Task: estimate the r2SCAN on HSE06 geometries result for Zn(Al)–Mg(Al) in aluminum nitride (charge 0, spin 1, about Cs symmetry, nucleus: Zn with 4 N at 1.93 to 2.13 Å, part of the defect, 2.06 Å from the atom with the most spin) (remark: the isotropic part lacks core polarization).
Answer: isotropic part of the zinc-67 hyperfine coupling -51.8 MHz and ⁶⁷Zn dipolar hyperfine coupling T (A∥ = a_iso + 2T) 3.89 MHz